First-principles data

barium tantalum oxide (Ba4Ta2O9) (#176), +2.4% biaxial strain in the (0001) plane by DFT (r2SCAN) => energy relative to the unstrained cell 8.985 meV/atom, mean in-plane stress, positive in tension 3.332 GPa
AlN (Fm-3m), -1.5% biaxial strain in the (110) plane by DFT (r2SCAN) => energy relative to the unstrained cell 8.953 meV/atom, mean in-plane stress, positive in tension -11.37 GPa